First-principles data

| crystal | symmetry | system | functional | remark | result |
|---|---|---|---|---|---|
| Ge(SeO3)2 | Pa-3 | F atom occupying an O lattice site (F(O)) | r2SCAN with HSE06 band edges | - | number of unpaired electrons (q = +1) 0.00; number of unpaired electrons (q = 0) 1; number of unpaired electrons (q = -1) 0.00 |
| CaSnF6 | R-3 | Sn antisite on the Ca site (Sn(Ca)) | r2SCAN with HSE06 band edges | further charges may be stable | ε(2+/0) − Ev 4.43 eV; Ec − ε(2+/0) 3.72 eV |
| Heusler Fe2TiSn | Fm-3m | neutral Ti vacancy, Ti-rich | DFT (r2SCAN) | ends as Fe on Ti's site beside a vacancy of Fe | E_form 1.20 eV |
| CaAgP | P-62m | O on P's site, site 2d at 1/3 2/3 0.5, in the growth that favours it most | r2SCAN with HSE06 band edges | - | formation energy ΔEf with the Fermi level at the center of the bandgap 3.11 eV |
| NdBi2O4Br | P4/mmm | Sn atom occupying a Bi lattice site (Sn(Bi)) | hybrid DFT (HSE06) | 4f levels left out | ε(+/0) − Ev 1.28 eV; Ec − ε(+/0) 0.86 eV; ε(0/-) − Ev 1.56 eV; Ec − ε(0/-) 0.58 eV |
| ordered Hf0.5Zr0.5O2 | Pc | F–La defect pair (F(O)–La(Hf)), alloy with ordered site occupancy | DFT (r2SCAN) | - | pair binding energy for F(O)^+ + La(Hf)^0 ⇌ (F(O)-La(Hf))^+ (> 0 is attractive) 0.19 eV; pair binding energy for F(O)^+ + La(Hf)^- ⇌ (F(O)-La(Hf))^0 (> 0 is attractive) 0.33 eV; pair binding energy for F(O)^0 + La(Hf)^- ⇌ (F(O)-La(Hf))^- (> 0 is attractive) 0.33 eV; pair binding energy for F(O)^- + La(Hf)^- ⇌ (F(O)-La(Hf))^2- (> 0 is attractive) 0.41 eV |
| aragonite-type PrBO3 | - | O self-interstitial (O(i)) | r2SCAN with HSE06 band edges | further charges may be stable; 4f levels left out | ε(+/0) − Ev 0.95 eV; Ec − ε(+/0) 5.39 eV; ε(0/2-) − Ev 2.36 eV; Ec − ε(0/2-) 3.99 eV |
| Rh2As | Fm-3m | (110) slab, outermost layer Rh2As, subsurface Rh2As | DFT (r2SCAN) | - | surface formation energy 1.64 J m⁻² |